DFT results

Q: What does r²SCAN give for Ru-for-Al substitution at the CSL interface of RuAl(110) and 3C-SiC(111) (Si-terminated) (most stable site, one antisite atom per 1.64 nm², matched at 13:20 surface cells, rotated by 16.1°, SiC strained by 0.8% and -1.3%) (remark: an idealized interface, with no sites tried inside the SiC; the host has moments that may be an artifact)?
A: The shortest Ru-Si bond length at the antisite atom is 2.39 Å, the d_min(Ru-Ru) from the antisite atom is 2.49 Å, the shortest Ru-Al bond length at the antisite atom is 2.89 Å, the Ru-antisite Bader charge is -0.43 e, the m_Hirshfeld(Ru antisite) is 0.01 Bohr magnetons and the volume of the Voronoi polyhedron around the Ru antisite atom is 13.6 Å³.